First-principles data

crystal & space group & theory & softest optical mode frequency at q = 0 (negative if unstable) [cm-1] \\
\hline
AlB$_{3}$As$_{4}$ & P-43m & PET-OMat-S (machine-learned potential) & 143.3 \\